First-principles data

Q: What does DFT-r2SCAN give for BiO6Sr2V [Cmc21]?
A: The calculated Eg is 3.4 eV.

Task: estimate the DFT-r2SCAN result for NiRhSc4 [I422].
Answer: V/N 19 Å³/atom

Task: estimate the r²SCANh result for potassium pentavanadate [P31m].
Answer: low-frequency dielectric constant 17

Task: estimate the DFT-r2SCAN result for H9Ho4 [I4/mmm].
Answer: ħω_p (r²SCAN) 3.52 eV, r2SCAN resistivity of a square wire of width 8 nm at 300 K 51.5 μΩ cm, r2SCAN electron-phonon resistivity at 77 K in the Ziman approximation 6.43 μΩ cm, electron transport lifetime τtr at 300 K (Drude model, r2SCAN) 10.4 fs, phonon-limited temperature coefficient of resistivity α (300 K) 0.412 % per K and resistivity anisotropy ρ_max/ρ_min (r2SCAN) 1.73

Task: estimate the HSE06+D3 result for CdSTeZn [R3m].
Answer: calculated minimum vertical gap between the valence and conduction bands 1.59 eV, calculated Eg (with SOC) 1.31 eV, ρ 5.40 g cm⁻³ and energy relative to competing phases 70 meV per atom

Task: estimate the DFT-r2SCAN result for the (001) surface of NiTeO3 [Pnma].
Answer: ionisation energy 5.7 eV

Q: What does r²SCAN+rVV10 give for Ba2GaNi [Amm2]?
A: The magnetic moment is 0.0 μB per atom.

Q: What does DFT-r2SCAN give for GeNi6Pr12(100) [Im-3] (no spin)?
A: The surface energy σ is 1.0 J m-2.

Q: What does DFT-r2SCAN give for LiMg3Zn(010) [Cmcm]?
A: The surface energy σ is 0.8 J m-2.

Task: estimate the DFT-r2SCAN result for Ruddlesden-Popper Fe2O6Sr3 [I4/mmm].
Answer: shear modulus 61 GPa and E-modulus 155 GPa

Task: estimate the r²SCAN, with independent particles result for MnPd12Bi3 [Im-3m] (gap: HSE06, wavelength: 248, period: 100, width: 30, height: 150).
Answer: film refractive index at 248 nm 1.56 and imaginary part of the film's refractive index at 248 nm 2.04

Q: What does r²SCAN+rVV10 give for In2SSn(001) [I-42d]?
A: The surface energy σ is 0.6 J m-2.